## Pu₂O₂Se in P3̄m1
DFT (PBEsol) results
remark: doubtful
N(E) within ~0.2 eV of E_F: 1.833 states/eV per atom
spin polarization P close to the Fermi level: 99.98 %

## Mg₄La₄BiAs₃O₂ in Amm2
optB86b-vdW results
remark: doubtful: it includes the strain energy of another functional's geometry
ΔH_f: -1.53 eV per atom

## YCrRh₆ in P4/mmm, with the lattice vectors of YCrPt₆
DFT (PBEsol) results
total magnetic moment per atom: 0.02 Bohr magnetons per atom

## Ge₂H₆O₂S in Cmcm
rVV10 results
remark: doubtful
harmonic mean of the directional hole effective masses: 1.184 m_0

## Fe₄CoNi₃B₄ in Amm2
DFT (PBEsol) results
total magnetic moment per atom: 0.67 Bohr magnetons per atom

## K₅CoSeO₂ in P4/mmm
MS-PBEl results
electron band mass: 0.85 m_0

## W3MoO12 in I4mm, at 9 GPa
hybrid DFT (HSE06) results
remark: doubtful
harmonic mean of the directional hole effective masses: 1.486 m_0

## Y₄RuNi₃ in I4/mmm, +0.75% biaxial strain parallel to (001)
DFT (r2SCAN) results
N(E) within ~0.4 eV of E_F: 0.603 states/eV per atom
strain energy: 1.021 meV per atom
average in-plane stress (σ_xx + σ_yy)/2 (tensile > 0): 1.229 GPa